As₂Se₃ glass, reaction As-Se + HF → As-F + H-Se of one molecule with one As-Se bond, with the unreacted molecule near a typical 2.41 Å bond between the As to be attacked (3 Se neighbors) and the leaving Se (2 As neighbors, bond angle 94°) by r2SCAN+rVV10 (remark: a learned potential made the glass) -> r(As_attacked–Se_leaving) 2.42 Å, As–F distance (attacked atom to the molecule's F) 3.19 Å, r(F_mol···H_transferred) 0.96 Å, distance d(Se–H) between the leaving and transferred atoms 3.50 Å